compound, space group, system, method, change in net magnetic moment per vacancy [Bohr magnetons]
Na2AgSb, Cmcm, neutral missing Ag atom (v_Ag), r2SCAN+rVV10, 0.97